Mo(C6H6)2 adsorbed on Mo(110) precovered with 11.4 O per nm², 1.75 nm² cell by optB88-vdW//rev-vdW-DF2 (remark: the same calculation in rev-vdW-DF2 missed its lab check on clean surfaces; includes a transfer of charge that depends on the cell, and is probably overstated; the layer has a lower arrangement that the search missed; it binds differently on the clean surface) => weakening of adsorption relative to the clean surface (positive if weaker) -0.20 eV
H2 adsorbed on Ru(0001) precovered with 1.3 cymene per nm², 1.59 nm² cell, cymene: p-cymene by r²SCAN+rVV10//rev-vdW-DF2 (remark: the same calculation in rev-vdW-DF2 missed its lab check on clean surfaces; an adsorbed state may be short-lived; it may split as it lands; the clean surface's cell may differ in width) => weakening of adsorption relative to the clean surface (positive if weaker) 0.11 eV